Calculated properties

triclinic NiGeRuO5 (P-1, triclinic) was studied in r2SCAN+U, where its density equals 6.54 g/cm³ and its energy above competing phases equals 78 meV/atom.

Within r2SCAN+rVV10, rhombohedral CaCd7Al4As4S8 (R3m, rhombohedral) is found to have an energy above competing phases of 40 meV/atom.

monoclinic La2FeTe4 (P21/m, monoclinic) was studied in r²SCAN (remark: the magnetic order is undecided), where its net moment equals 0.42 μB per atom.

As measured, NiMn2O4 (Fd-3m) has a bulk modulus of 206 GPa. Within r2SCAN+U, monoclinic NiMn2O4 (Cm, monoclinic) is found to have a bulk modulus of 174 GPa.